Computed values

monoclinic ZrO2, N(O) defect, charge 0, spin 1/2, on the O site with 3 Zr at a mean 2.09 Å, about C1 symmetry, nucleus: Zr with 6 O at 2.04 to 2.27 Å and 1 N at 2.20 Å, 2.2 Å from the atom with the most spin by PBEsol on HSE06 geometries (remark: this charge is never the stable one) → quadrupolar coupling constant of ⁹¹Zr -28.5 MHz, net spin within the atom's Voronoi cell -0.007 electrons